Simulation summary

compound  space group  case  theory  remark  result
rhombohedral BaTiP₂  R3̄m  -  r²SCAN  -  density of electronic states g(E) within roughly 0.2 eV on either side of the Fermi level 0.221 states/eV per atom; mean magnitude of the group velocity on the Fermi surface 4.868 10⁵ m/s
Ba2Ni4Zn3Ga  P-4m2  -  mBEEF  -  density of electronic states g(E) within roughly 0.2 eV on either side of the Fermi level 0.544 states/eV per atom
orthorhombic LaAs₂  Cmmm  -  r2SCAN-L  -  density of electronic states g(E) within roughly 0.2 eV on either side of the Fermi level 0.337 states/eV per atom
tetragonal Cr₈InGa  P4/m  +3% shear, axes [110] and [001]  PBEsol  -  density of electronic states g(E) within roughly 0.2 eV on either side of the Fermi level 0.265 states/eV per atom; maximum local spin moment 1.143 μ_B; energy relative to the unstrained structure 4.395 meV/atom; shear component of the stress tensor 3.726 GPa
orthorhombic Mn₃CuAl₄  Pmmm  under biaxial strain of -1.2% in the (001) plane  r²SCAN  -  density of electronic states g(E) within roughly 0.2 eV on either side of the Fermi level 0.530 states/eV per atom; spin polarization around the Fermi energy -38.51 %; maximum local spin moment 2.554 μ_B
hexagonal U₂Nb  P6/mmm  -  OFR2  -  density of electronic states g(E) within roughly 0.2 eV on either side of the Fermi level 1.473 states/eV per atom; mean magnitude of the group velocity on the Fermi surface 2.334 10⁵ m/s
monoclinic Ag₇Zn₃  C2/m  under biaxial strain of -1% in the (001) plane  HSE06  -  density of electronic states g(E) within roughly 0.2 eV on either side of the Fermi level 0.226 states/eV per atom; energy relative to the unstrained structure 1.169 meV/atom; half-trace of the in-plane stress tensor (compression negative) -1.088 GPa
orthorhombic MnFe₃Pd₃Ni  Pmm2  under biaxial strain of +1.6% in the (001) plane  PBEsol  doubtful: the average over energy may be far from the value at the Fermi level itself, and can even change the other way  density of electronic states g(E) within roughly 0.2 eV on either side of the Fermi level 0.703 states/eV per atom
monoclinic Sc₃GaO  C2/c  -  PBEsol  -  density of electronic states g(E) within roughly 0.2 eV on either side of the Fermi level 0.486 states/eV per atom; relative total energy (Pm3̄m phase taken as zero) 128.7 meV/atom
NaCl-type HgTe  -  external pressure of 1 GPa  r²SCAN  -  density of electronic states g(E) within roughly 0.2 eV on either side of the Fermi level 0.570 states/eV per atom; mean magnitude of the group velocity on the Fermi surface 7.953 10⁵ m/s
rhombohedral VCo₂Si₃  R3m  uniaxial [0001] strain of +1.5%, laterally clamped  vdW-DF2  -  density of electronic states g(E) within roughly 0.2 eV on either side of the Fermi level 0.438 states/eV per atom
tetragonal ZrCrIr₆  P4/mmm  in the VCrIr₆ lattice  PBEsol  -  density of electronic states g(E) within roughly 0.2 eV on either side of the Fermi level 0.615 states/eV per atom; spin polarization around the Fermi energy 22.27 %; maximum local spin moment 0.720 μ_B; MAE per atom (> 0 for easy axis) -0.108 meV/atom; magnetocrystalline anisotropy energy per unit volume (positive values favor an easy axis) -1.276 MJ/m³; orbital magnetic moment μ_L of the most magnetic species 0.008 μ_B
BaSrCaFeO6  F-43m  -  LDA  -  density of electronic states g(E) within roughly 0.2 eV on either side of the Fermi level 0.424 states/eV per atom; spin polarization around the Fermi energy -75.90 %; maximum local spin moment 2.240 μ_B
orthorhombic PbSnZnSe₃  Imm2  -  r²SCAN  -  density of electronic states g(E) within roughly 0.2 eV on either side of the Fermi level 0.054 states/eV per atom
cubic MgLa₃O  Pm3̄m  external pressure of 0.5 GPa  r²SCAN  -  density of electronic states g(E) within roughly 0.2 eV on either side of the Fermi level 0.718 states/eV per atom
cubic MgZrCo₂  Fm3̄m  -  PBEsol  -  density of electronic states g(E) within roughly 0.2 eV on either side of the Fermi level 0.422 states/eV per atom; mean magnitude of the group velocity on the Fermi surface 3.454 10⁵ m/s; shear modulus (VRH average) 72.18 GPa; E_VRH 185.8 GPa; elastic tensor component C11 229.0 GPa; elastic tensor component C12 103.5 GPa
tetragonal UPd₅Al₂  I4/mmm  -  PBEsol  -  density of electronic states g(E) within roughly 0.2 eV on either side of the Fermi level 1.139 states/eV per atom; spin polarization around the Fermi energy 79.63 %; maximum local spin moment 1.914 μ_B
tetragonal Ca₆Mg₂CN  P4/mmm  external pressure of 0.5 GPa  PBEsol  -  density of electronic states g(E) within roughly 0.2 eV on either side of the Fermi level 0.898 states/eV per atom
tetragonal Hf₂Cu₂GaSiAs₂  P4̄m2  -  r²SCAN  -  density of electronic states g(E) within roughly 0.2 eV on either side of the Fermi level 0.226 states/eV per atom; shear modulus (VRH average) 74.10 GPa; E_VRH 187.0 GPa; elastic tensor component C11 238.4 GPa; elastic tensor component C12 101.0 GPa; elastic tensor component C13 89.20 GPa
rhombohedral YCuO₃  R3̄c  under biaxial strain of -0.8% in the (0001) plane  MS-PBEl  -  density of electronic states g(E) within roughly 0.2 eV on either side of the Fermi level 0.218 states/eV per atom
monoclinic CdAsP  C2  external pressure of 1.5 GPa  HSE06  -  density of electronic states g(E) within roughly 0.2 eV on either side of the Fermi level 0.239 states/eV per atom
monoclinic Nb₂NiPt  P2/m  under biaxial strain of +1.5% in the (001) plane  MS2  -  density of electronic states g(E) within roughly 0.2 eV on either side of the Fermi level 0.965 states/eV per atom
monoclinic Co₃PtNi₂  P2/m  -  optB88-vdW+SOC  -  density of electronic states g(E) within roughly 0.2 eV on either side of the Fermi level 1.160 states/eV per atom; maximum local spin moment 1.707 μ_B; maximum on-site orbital magnetic moment (absolute value) 0.076 μ_B
In4NPSb2  P3m1  -  TASK  -  density of electronic states g(E) within roughly 0.2 eV on either side of the Fermi level 0.115 states/eV per atom
tetragonal SiC  P4̄m2  under biaxial strain of +1% in the (001) plane  GFN1-xTB (tight binding)  -  density of electronic states g(E) within roughly 0.2 eV on either side of the Fermi level 0.360 states/eV per atom; energy relative to the unstrained structure 1.434 meV/atom; half-trace of the in-plane stress tensor (compression negative) 1.548 GPa
trigonal CuPd₂In₂  P3̄m1  -  r²SCAN  -  density of electronic states g(E) within roughly 0.2 eV on either side of the Fermi level 0.400 states/eV per atom
Mg2AgO6Br  R3  on the lattice of Mg2AgO6I  PBEsol  -  density of electronic states g(E) within roughly 0.2 eV on either side of the Fermi level 0.873 states/eV per atom
rhombohedral Ta₂Nb₃Ti₂  R3̄m  in the Ta₂W₃Ti₂ lattice  AM05  -  density of electronic states g(E) within roughly 0.2 eV on either side of the Fermi level 1.592 states/eV per atom
trigonal Mo₃S₂Te₄  P3m1  in the Sn₃S₂Te₄ lattice  TM  -  density of electronic states g(E) within roughly 0.2 eV on either side of the Fermi level 0.633 states/eV per atom; spin polarization around the Fermi energy 86.09 %; maximum local spin moment 1.940 μ_B
trigonal Ga₃AlN₂As₂  P3m1  -  r²SCAN  -  density of electronic states g(E) within roughly 0.2 eV on either side of the Fermi level 0.067 states/eV per atom
trigonal PbGe₃C₂  P3m1  biaxially strained by -2.25% in the (112̄0) plane, cell otherwise fixed  MS0  -  density of electronic states g(E) within roughly 0.2 eV on either side of the Fermi level 0.096 states/eV per atom; energy relative to the unstrained structure 12.97 meV/atom; half-trace of the in-plane stress tensor (compression negative) -5.269 GPa
hexagonal HfN  P6̄2m  biaxially strained by +3% in the (0001) plane, cell otherwise fixed  PBEsol  -  density of electronic states g(E) within roughly 0.2 eV on either side of the Fermi level 0.663 states/eV per atom; energy relative to the unstrained structure 35.66 meV/atom; half-trace of the in-plane stress tensor (compression negative) 14.87 GPa